According to PET-MAD-S 1.6 (machine-learned potential), AuGeLi2 [F-43m] (remark: without LO-TO splitting) has a highest phonon wavenumber at q = 0 (without LO–TO splitting) of 379 1/cm.

According to PBEsol, MnO2 [Pnnm] (under uniaxial strain of +3% in the [001] direction, other dimensions fixed) has a magnetic moment per atom of 0.00 μB/atom.